cubic Li9NS3 (Pm-3m) by r²SCAN -> mean Li Bader volume 3.4 Å^3, mean N Bader volume 27.9 Å^3, mean S Bader volume 35.5 Å^3